Compound	Space group	Case	Theory	Remark	Result
one Na atom on free-standing monolayer 1H-WSe2 with O in place of one Se of the upper face	-	-	HSE06+rVV10 on r2SCAN+rVV10 geometries	the same calculation in r2SCAN+rVV10 missed its lab check	E_bind at the most favourable binding site, free-atom reference, positive when bound 1.20 eV; penetration transition-state energy vs. free atom 4.47 eV; energy at the most stable site relative to an adatom on the pristine sheet -0.46 eV; energy difference between the penetration transition state and an adatom on the pristine sheet, positive if the transition state is higher 5.20 eV
Al	Fm-3m	Mn_Al-H_i pair, cell with 108 lattice sites, defect–defect distance 3.35 Å, 2 bridging host atoms, H 4-fold coordinated to Al	PBEsol on rescaled r2SCAN geometries	not checked against measurements; takes r2SCAN's k-mesh correction, which is too large for this functional	E_bind (> 0 attractive, < 0 repulsive) 0.035 eV
one Ru atom on suspended single-layer 1H-MoS2 with a pair of neighbouring V_S in the upper face	-	-	HSE06+rVV10 on r2SCAN+rVV10 geometries	the same calculation in r2SCAN+rVV10 missed its lab check	E_bind at the most favourable binding site, free-atom reference, positive when bound 4.80 eV; penetration transition-state energy vs. free atom -1.54 eV; energy at the most stable site relative to an adatom on the pristine sheet -2.31 eV; energy difference between the penetration transition state and an adatom on the pristine sheet, positive if the transition state is higher 0.95 eV
Ru single atom + 21.8° 5/7 tilt GB (B-B bonds) in free-standing h-BN monolayer	-	-	HSE06+rVV10 on r2SCAN+rVV10 geometries	the same calculation in r2SCAN+rVV10 missed its lab check	E_bind at the most favourable binding site, free-atom reference, positive when bound 1.58 eV; penetration transition-state energy vs. free atom 1.16 eV; energy at the most stable site relative to an adatom on the pristine sheet -0.78 eV; energy difference between the penetration transition state and an adatom on the pristine sheet, positive if the transition state is higher 1.96 eV
one Ti atom on free-standing monolayer 1H-TaS2 with O in place of one S of the upper face	-	-	rev-vdW-DF2	the same calculation in r2SCAN+rVV10 missed its lab check	E_bind at the most favourable binding site, free-atom reference, positive when bound 7.01 eV; penetration transition-state energy vs. free atom -3.60 eV; energy relative to bulk Ti at its deepest site -1.63 eV; saddle-point energy for Ti permeation through the sheet, relative to bulk Ti 1.78 eV; energy at the most stable site relative to an adatom on the pristine sheet -0.43 eV; energy difference between the penetration transition state and an adatom on the pristine sheet, positive if the transition state is higher 2.98 eV
single rhodium atom on free-standing graphene with a triple vacancy	-	-	r2SCAN+rVV10	this method missed its lab check	E_bind at the most favourable binding site, free-atom reference, positive when bound 7.48 eV; energy relative to bulk Rh at its deepest site -1.70 eV; energy at the most stable site relative to an adatom on the pristine sheet -6.09 eV
single Pd atom on freestanding graphene with a divacancy whose 4 edge carbons each bind a single H	-	-	r2SCAN+rVV10	this method missed its lab check	E_bind at the most favourable binding site, free-atom reference, positive when bound 1.80 eV; penetration transition-state energy vs. free atom -0.70 eV; energy relative to bulk Pd at its deepest site 2.64 eV; saddle-point energy for Pd permeation through the sheet, relative to bulk Pd 3.74 eV; energy at the most stable site relative to an adatom on the pristine sheet -0.28 eV; energy difference between the penetration transition state and an adatom on the pristine sheet, positive if the transition state is higher 0.82 eV
CuAl2	I4/mcm	O_i–O_i defect pair, θ phase, 96-atom host supercell, pair separation 2.59 Å, 2 common host neighbors, each O coordinated by 4 Al	RPBE on rescaled r2SCAN geometries	not checked against measurements	E_bind (> 0 attractive, < 0 repulsive) 0.382 eV
lone Ca atom on free-standing graphene with a 4-vacancy cluster comprising one C site and its three adjacent sites	-	-	rev-vdW-DF2 on r2SCAN+rVV10 geometries	the same calculation in r2SCAN+rVV10 missed its lab check	E_bind at the most favourable binding site, free-atom reference, positive when bound 3.71 eV; penetration transition-state energy vs. free atom -2.89 eV; energy at the most stable site relative to an adatom on the pristine sheet -2.80 eV; energy difference between the penetration transition state and an adatom on the pristine sheet, positive if the transition state is higher -1.98 eV
one Sr atom on free-standing monolayer h-BN with a 21.8° tilt boundary of pentagons and heptagons, with B-B bonds	-	-	RPBE on r2SCAN+rVV10 geometries	the same calculation in r2SCAN+rVV10 missed its lab check	E_bind at the most favourable binding site, free-atom reference, positive when bound -0.21 eV; penetration transition-state energy vs. free atom 6.40 eV; energy at the most stable site relative to an adatom on the pristine sheet 0.08 eV; energy difference between the penetration transition state and an adatom on the pristine sheet, positive if the transition state is higher 6.27 eV
one Au atom on free-standing 1L 1H-MoS2 with a 21.8°-misoriented 5-7 tilt boundary with Mo-Mo bonds	-	-	HSE06+rVV10 on r2SCAN+rVV10 geometries	the same calculation in r2SCAN+rVV10 missed its lab check	E_bind at the most favourable binding site, free-atom reference, positive when bound 2.56 eV; penetration transition-state energy vs. free atom -0.68 eV; energy at the most stable site relative to an adatom on the pristine sheet -1.76 eV; energy difference between the penetration transition state and an adatom on the pristine sheet, positive if the transition state is higher 0.12 eV
single Mn atom on freestanding 1H-phase NbS2 monolayer with two S vacancies on opposite faces at nearest sites	-	-	r2SCAN+rVV10 on rev-vdW-DF2 geometries	this method missed its lab check; noisy, as this method makes the sheet falsely magnetic	E_bind at the most favourable binding site, free-atom reference, positive when bound 3.69 eV; penetration transition-state energy vs. free atom -1.03 eV; energy at the most stable site relative to an adatom on the pristine sheet 0.03 eV; energy difference between the penetration transition state and an adatom on the pristine sheet, positive if the transition state is higher 2.68 eV
Y adatom on free-standing h-BN monolayer containing a four-atom nanopore (one N and its three nearest neighbours) with one H attached to each of its 6 rim atoms	-	-	RPBE on r2SCAN+rVV10 geometries	the same calculation in r2SCAN+rVV10 missed its lab check	E_bind at the most favourable binding site, free-atom reference, positive when bound -0.07 eV; penetration transition-state energy vs. free atom 0.98 eV; energy at the most stable site relative to an adatom on the pristine sheet 0.02 eV; energy difference between the penetration transition state and an adatom on the pristine sheet, positive if the transition state is higher 0.93 eV
Cu	Fm-3m	pair of carbon and nitrogen interstitials, 108-site supercell, pair separation 3.75 Å, 1 common host neighbor, C coordinated by 6 Cu and N by 6 Cu	RPBE on rescaled r2SCAN geometries	not checked against measurements	E_bind (> 0 attractive, < 0 repulsive) 0.130 eV
lone molybdenum atom on a free-standing one-layer 1T-HfSe2 membrane with one missing Se atom in the top face	-	-	rev-vdW-DF2 on r2SCAN+rVV10 geometries	the same calculation in r2SCAN+rVV10 missed its lab check	E_bind at the most favourable binding site, free-atom reference, positive when bound 4.03 eV; penetration transition-state energy vs. free atom -2.53 eV; energy at the most stable site relative to an adatom on the pristine sheet -0.14 eV; energy difference between the penetration transition state and an adatom on the pristine sheet, positive if the transition state is higher 1.36 eV
Cu adatom on freestanding pristine 1H-MoS2 monolayer, biaxially stretched by 6%	-	-	rev-vdW-DF2 on r2SCAN+rVV10 geometries	the same calculation in r2SCAN+rVV10 missed its lab check	E_bind at the most favourable binding site, free-atom reference, positive when bound 1.97 eV; penetration transition-state energy vs. free atom 0.20 eV
single Bi atom on freestanding 1H-phase TaS2 monolayer with two S vacancies on opposite faces at nearest sites	-	-	rev-vdW-DF2	the same calculation in r2SCAN+rVV10 missed its lab check	E_bind at the most favourable binding site, free-atom reference, positive when bound 3.32 eV; penetration transition-state energy vs. free atom -1.25 eV; energy relative to bulk Bi at its deepest site -0.54 eV; saddle-point energy for Bi permeation through the sheet, relative to bulk Bi 1.53 eV; energy at the most stable site relative to an adatom on the pristine sheet -0.95 eV; energy difference between the penetration transition state and an adatom on the pristine sheet, positive if the transition state is higher 1.12 eV
Ru	P63/mmc	Al-C pair (Al on Ru's site and interstitial C), 96-site supercell	r2SCAN	not checked against measurements; the interaction reaches far, so further shells and periodic images may matter	binding energy of the lowest-energy configuration found (positive = attractive) 0.176 eV
isolated N atom on free-standing pristine single-layer 1H-WS2	-	-	RPBE-D3(0) on r2SCAN+rVV10 geometries	barely checked against measurements; a lower state that displaces an atom of the sheet isn't counted	BE at the most stable site (vs. gas-phase atom, positive if bound) 0.88 eV; energy relative to ½ N2 (at its deepest site) 4.15 eV
single Mn atom on unsupported 1H-phase WSe2 monolayer with a W vacancy and three of the Se atoms bonded to it also missing, cut from the upper face	-	-	RPBE on r2SCAN+rVV10 geometries	the same calculation in r2SCAN+rVV10 missed its lab check	E_bind at the most favourable binding site, free-atom reference, positive when bound 3.85 eV; penetration transition-state energy vs. free atom -3.73 eV; energy at the most stable site relative to an adatom on the pristine sheet -3.94 eV; energy difference between the penetration transition state and an adatom on the pristine sheet, positive if the transition state is higher -3.82 eV
GaSe monolayer, free-standing, with one top-side Se point vacancy and one Ru atom	-	-	r2SCAN+rVV10	this method missed its lab check	E_bind at the most favourable binding site, free-atom reference, positive when bound 7.06 eV; energy relative to bulk Ru at its deepest site -0.39 eV; energy at the most stable site relative to an adatom on the pristine sheet -5.66 eV
single Cd adatom on free-standing monolayer h-BN containing a B monovacancy with its 3 edge atoms substituted by O	-	-	HSE06+rVV10 on r2SCAN+rVV10 geometries	the same calculation in r2SCAN+rVV10 missed its lab check	E_bind at the most favourable binding site, free-atom reference, positive when bound 0.17 eV; penetration transition-state energy vs. free atom 4.54 eV; energy at the most stable site relative to an adatom on the pristine sheet -0.01 eV; energy difference between the penetration transition state and an adatom on the pristine sheet, positive if the transition state is higher 4.70 eV
lone rhodium atom on a free-standing one-layer 1T-HfS2 membrane with one missing S atom in the top face	-	-	HSE06+rVV10 on r2SCAN+rVV10 geometries	the same calculation in r2SCAN+rVV10 missed its lab check; may not be converged	E_bind at the most favourable binding site, free-atom reference, positive when bound 5.15 eV; penetration transition-state energy vs. free atom -3.79 eV; energy at the most stable site relative to an adatom on the pristine sheet -1.21 eV; energy difference between the penetration transition state and an adatom on the pristine sheet, positive if the transition state is higher 0.15 eV
Co adatom on freestanding pristine 1H-WSe2 monolayer, biaxially stretched by 2%	-	-	r2SCAN+rVV10	this method missed its lab check	E_bind at the most favourable binding site, free-atom reference, positive when bound 2.14 eV; penetration transition-state energy vs. free atom -1.17 eV; energy relative to bulk Co at its deepest site 2.75 eV; saddle-point energy for Co permeation through the sheet, relative to bulk Co 3.73 eV
single Pb atom on S-deficient freestanding monolayer 1T-ZrS2, with a closest pair of S atoms removed from the top and bottom surfaces	-	-	HSE06+rVV10 on r2SCAN+rVV10 geometries	the same calculation in r2SCAN+rVV10 missed its lab check; the empty opening is metastable	E_bind at the most favourable binding site, free-atom reference, positive when bound 2.86 eV; energy at the most stable site relative to an adatom on the pristine sheet -0.61 eV
Ir	Fm-3m	pair of oxygen atoms substituting for iridium in off-center positions, periodic simulation cell of 108 sites	RPBE on rescaled r2SCAN geometries	the same calculation in r2SCAN missed its lab check on indium's pairs in Cu and Ag; may include binding to the vacancy beside O; the two sharing one site, which wasn't tried, may be lower; the interaction reaches far, so further shells and periodic images may matter	binding energy of the lowest-energy configuration found (positive = attractive) 0.756 eV
one Ta atom on free-standing monolayer h-BN with a six-atom hole (one ring)	-	-	HSE06+rVV10 on r2SCAN+rVV10 geometries	the same calculation in r2SCAN+rVV10 missed its lab check	E_bind at the most favourable binding site, free-atom reference, positive when bound 8.03 eV; energy at the most stable site relative to an adatom on the pristine sheet -7.35 eV
one Sb atom on a free-standing pristine SnS2 monolayer with the octahedral 1T structure	-	-	r2SCAN+rVV10	this method missed its lab check; may not be converged	E_bind at the most favourable binding site, free-atom reference, positive when bound 0.83 eV; penetration transition-state energy vs. free atom 2.44 eV; energy relative to bulk Sb at its deepest site 1.96 eV; saddle-point energy for Sb permeation through the sheet, relative to bulk Sb 5.23 eV
Mn single atom on pristine InSe monolayer, free-standing	-	-	rev-vdW-DF2 on r2SCAN+rVV10 geometries	the same calculation in r2SCAN+rVV10 missed its lab check	E_bind at the most favourable binding site, free-atom reference, positive when bound 1.56 eV
single Br atom on a freestanding h-BN monolayer with one B vacancy	-	-	RPBE-D3(0) on r2SCAN+rVV10 geometries	barely checked against measurements	BE at the most stable site (vs. gas-phase atom, positive if bound) 2.09 eV; energy relative to ½ Br2 (at its deepest site) -0.98 eV; energy relative to an adatom on the pristine sheet (at its deepest site) -1.61 eV
one Bi adatom on Stone-Wales-defective free-standing graphene	-	-	HSE06+rVV10 on r2SCAN+rVV10 geometries	the same calculation in r2SCAN+rVV10 missed its lab check	E_bind at the most favourable binding site, free-atom reference, positive when bound 0.32 eV; penetration transition-state energy vs. free atom 8.51 eV; energy at the most stable site relative to an adatom on the pristine sheet -0.12 eV; energy difference between the penetration transition state and an adatom on the pristine sheet, positive if the transition state is higher 8.71 eV
Ag	Fm-3m	Cu-In complex formed by replacing two Ag atoms with one Cu and one In, periodic simulation cell of 108 sites	PBEsol on rescaled r2SCAN geometries	the same calculation in r2SCAN missed its lab check on indium's pairs in Cu and Ag	binding energy of the lowest-energy configuration found (positive = attractive) 0.022 eV